We ran r²SCAN on r²SCAN+rVV10 geometries on a surface Ir atom (bonded to O and 9 Ir, and to W of the adsorbate; 1.1 Å below the adsorbate-free surface's top heavy atom; one of 2 alike) beside reacted W(CO)6 (split into C4O4W (on Ir and O) and 2 × CO (on Ir)) on (2×2) phase of fcc-site O on Ir(111) at 1/4 ML coverage (coverage 0.98 × 10¹⁴ cm⁻²) (remark: other products may be lower) and found that its initial-state Bader charge of Ir (no core hole) is 0.13 e, its Bader charge on Ir in the core-hole state, including the charge of the hole is -0.02 e and its max–min spread in initial-state Ir 4f7/2 chemical shifts among like atoms is 0.20 eV.